Simulation summary

formula, system, theory, remark, result
bare monoclinic HfO2(001), "surface Hf atom (bonded to 6 O; 0.9 Å below the adsorbate-free surface's top heavy atom) beside reacted H2O2 (split into HO2 (on Hf) and H (on O)), coverage 0.95 per nm²", HSE06 ΔSCF on r2SCAN+rVV10 geometries, "its lab check passed, but had no case like this; the surface is metastable, as it has a lower form; its calibration, in a metal, may not carry over; other products may be lower; less sure for a transition metal in a compound", "Hf 4f7/2 binding energy (referenced to the vacuum level of the adsorbate-free surface, calibrated to one measured line) 22.15 eV"
"θ-TaN(0001), with a full layer of NH in the places of the next N", "Hf atom (in C6H18HfN3; bonded to 3 N, and to 3 N of the surface) of the adsorbed product of the step N-H* + Hf(NMe2)4 → N-Hf(NMe2)3* + HNMe2, 1.12 nm⁻² coverage", RPBE ΔSCF on r2SCAN+rVV10 geometries, "its lab check passed, but had no case like this; an idealized termination; the program warned about the relaxation's electronic state; the slab is probably too thin, so it may be 0.4 eV off; its calibration, in a metal, may not carry over; the product may have lower forms; less sure for a transition metal in a compound", "Hf 4f7/2 binding energy (referenced to the Fermi level, calibrated to one measured line) 14.98 eV"
clean monoclinic ZrO2(-111) slab, "Hf atom (bonded to 4 I, and to 2 O of the surface) of intact adsorbed HfI4, 0.75 nm⁻² coverage", HSE06 ΔSCF on r2SCAN+rVV10 geometries, "its lab check passed, but had no case like this; its calibration, in a metal, may not carry over; less sure for a transition metal in a compound", "Hf 4f7/2 binding energy (referenced to the vacuum level of the adsorbate-free surface, calibrated to one measured line) 21.71 eV"
"Si0.5Ge0.5(100)-(2×1), with one Cl on each dimer atom", "Hf atom (bonded to 4 N, and to Cl of the surface) of intact adsorbed Hf(NMe2)4, coverage 0.82 per nm²", HSE06 ΔSCF on r2SCAN+rVV10 geometries, "its lab check passed, but had no case like this; one random arrangement of the alloy; its calibration, in a metal, may not carry over; at best metastable, as a reacted form is lower; less sure for a transition metal in a compound", "Hf 4f7/2 binding energy (referenced to the vacuum level of the adsorbate-free surface, calibrated to one measured line) 21.10 eV"
bare (110) surface of rutile SnO2, "Hf atom (in C9H17HfN2; bonded to 2 N and 5 C, and to O of the surface) of reacted HfCp(NMe2)3 (split into C9H17HfN2 (on O) and C2H6N (on Sn)), 0.78 nm⁻² coverage", HSE06 ΔSCF on r2SCAN+rVV10 geometries, "its lab check passed, but had no case like this; its calibration, in a metal, may not carry over; other products may be lower; less sure for a transition metal in a compound", "Hf 4f7/2 binding energy (referenced to the vacuum level of the adsorbate-free surface, calibrated to one measured line) 22.07 eV"
OH/NH-terminated β-Si3N4(0001) with 6.0 OH nm⁻² and 6.0 NH nm⁻², "Hf atom (in C12H33HfN4; bonded to 4 N, and to O of the surface) of reacted Hf(NEtMe)4 (turned into C12H33HfN4 (with H from the slab, on O)), 0.67 nm⁻² coverage", HSE06 ΔSCF on r2SCAN+rVV10 geometries, "its lab check passed, but had no case like this; the surface is metastable, as it has a lower form; its calibration, in a metal, may not carry over; other products may be lower; less sure for a transition metal in a compound", "Hf 4f7/2 binding energy (referenced to the vacuum level of the adsorbate-free surface, calibrated to one measured line) 21.39 eV"
TiN(100) (clean surface), "Hf atom (bonded to 4 N, and to N of the surface) of intact adsorbed Hf(NEtMe)4, 0.56 nm⁻² coverage", r2SCAN ΔSCF on r2SCAN+rVV10 geometries, "its lab check passed, but had no case like this; its calibration, in a metal, may not carry over; less sure for a transition metal in a compound", "Hf 4f7/2 binding energy (referenced to the Fermi level, calibrated to one measured line) 16.14 eV"
Pt(111) (clean surface), "Hf atom (bonded to 4 Cl, and to 2 Pt of the surface) of intact adsorbed HfCl4, 0.94 nm⁻² coverage", PBEsol ΔSCF on r2SCAN+rVV10 geometries, "its lab check passed, but had no case like this; its calibration, in a metal, may not carry over; less sure for a transition metal in a compound", "Hf 4f7/2 binding energy (referenced to the Fermi level, calibrated to one measured line) 15.54 eV"